r2SCAN gives ZrNi2Be3 [Cmmm] (partner: Mg(0001)) a W_adh with Mg(0001) (DFT, r²SCAN) of 2.49 J/m² and a wetting ratio with the magnesium (0001) surface calculated using the r²SCAN meta-GGA of 2.04.

r2SCAN gives YB3 [Pmc21] (partner: Mg(0001)) a W_adh with Mg(0001) (DFT, r²SCAN) of 1.65 J/m².

r2SCAN gives Hf3N [#166] (partner: Mg(0001)) a W_adh with Mg(0001) (DFT, r²SCAN) of 2.77 J/m² and a wetting ratio with the magnesium (0001) surface calculated using the r²SCAN meta-GGA of 2.26.

r2SCAN predicts that AlHf2N [#166] (partner: Mg(0001)) has a W_adh with Mg(0001) (DFT, r²SCAN) of 2.79 J/m² and a wetting ratio with the magnesium (0001) surface calculated using the r²SCAN meta-GGA of 2.28.

r2SCAN predicts that TaHf2N [#166] (partner: Mg(0001)) has a W_adh with Mg(0001) (DFT, r²SCAN) of 1.97 J/m², a wetting ratio with the magnesium (0001) surface calculated using the r²SCAN meta-GGA of 1.61 and a γ_int with Mg(0001) (r2SCAN) of 0.56 J/m².

r2SCAN predicts that HoB3 [#26] (partner: Mg(0001)) has a W_adh with Mg(0001) (DFT, r²SCAN) of 2.12 J/m².

r2SCAN gives Sc3MgO [P3m1] a W_adh with Mg(0001) (DFT, r²SCAN) of 1.85 J/m² and a wetting ratio with the magnesium (0001) surface calculated using the r²SCAN meta-GGA of 1.52.